RPBE//r²SCAN+rVV10 run on amorphous SiO2 with 4.1 F per nm², etch step (*O)2SiF2 + FNO(g) → (*O)SiF3 + *ONO (FNO breaking the Si-O back bond; once the site has reacted with 1 HF), at the Si that starts bonded to F at 1.56, F at 1.57, O at 1.60 and O at 1.60 Å, whose 1.60 Å bond breaks, 1.45 nm² cell (remark: not checked against measurements; one patch of a glass that a learned potential made; one site of one small amorphous model; the surface is metastable, as it has a lower form) finished: reactant adsorption energy (negative if bound) = 0.20 eV, reaction energy from separated reactants to product = 0.65 eV, net energy change from non-interacting reactants to product at the preferred site among those tested = 0.33 eV